First-principles data

crystal  case  functional  remark  result
hydroxylated (-111) face of monoclinic-phase ZrO<sub>2</sub> bearing 4.5 bridging OH groups per square nanometer  Sn atom (bonded to 4 N, and to O of the surface) of intact adsorbed Sn(NMe2)4, coverage 0.75 × 10¹⁴ cm⁻²  PBEsol ΔSCF on r²SCAN+rVV10 geometries  not checked against measurements; a bond of the surface opens  Sn 3d5/2 core-level binding-energy shift relative to Sn with 4 N neighbours in gaseous TDMASn -0.55 eV
hydroxylated rutile SnO<sub>2</sub>(110) with surface densities of 4.7 terminal and 4.7 bridging OH per nm²  surface Sn atom (bonded to 6 O, and to Zn of the adsorbate; 2.1 Å below the adsorbate-free surface's top heavy atom) beside the adsorbed product of the step O-H* + O-ZnEt* → (O)2Zn* + C2H6 (earlier: ZnEt2 binds at O-H and loses Et as C2H6), coverage 0.78 × 10¹⁴ cm⁻²  HSE06 ΔSCF on r²SCAN+rVV10 geometries  its lab check passed, but had no case like this; the product may have lower forms  E<sub>B</sub>(Sn 3d5/2) − E<sub>B</sub>(substrate Sn 3d5/2) -0.17 eV
OH-terminated β-Ga<sub>2</sub>O<sub>3</sub>(010) with 5.8 terminal and 5.8 bridging hydroxyls per nm²  Sn atom (in C4H13N2OSn; bonded to 2 N and O, and to 3 O of the surface) of the adsorbed product of the step O-Sn(NMe2)3* + H2O → O-Sn(NMe2)2(OH)* + HNMe2 (earlier: Sn(NMe2)4 binds at O-H and loses NMe2 as HNMe2), coverage 0.73 × 10¹⁴ cm⁻²  HSE06 ΔSCF on r²SCAN+rVV10 geometries  not checked against measurements; the product may have lower forms  Sn 3d5/2 core-level binding-energy shift relative to Sn with 4 N neighbours in gaseous TDMASn 0.27 eV
bare, distorted (100) surface of cubic TaN  Sn atom (bonded to 4 N, and to N of the surface) of intact adsorbed Sn(NMe2)4, coverage 0.65 × 10¹⁴ cm⁻²  RPBE ΔSCF on r²SCAN+rVV10 geometries  not checked against measurements; the thin slab distorts; the surface is metastable, as it has a lower form; the slab is probably too thin, so it may be 0.4 eV off; at best metastable, as a reacted form is lower  core-level Sn 3d5/2 binding-energy shift (relative to Sn bonded to 4 N in gaseous Sn(NMe2)4, after adding the adsorbate-free surface's work function) -1.61 eV